Simulation summary

Task: estimate the r²SCAN result for NiCuZnGa [P4mm].
Answer: quadrupole coupling size (Cu) 5.89 MHz, highest NQR line (Cu) 2.95 MHz, field gradient Vzz (Zn) 0.81 ×10²¹ V/m², field gradient's asymmetry (Zn) 0.00, quadrupole coupling size (Zn) 2.40 MHz and highest NQR line (Zn) 0.721 MHz

Task: estimate the r²SCAN result for Ag3Au2Ga [Pmm2].
Answer: reflectance (450 nm) 65 %, reflectance (550 nm) 65 %, reflectance (633 nm) 75 % and reflectance (650 nm) 77 %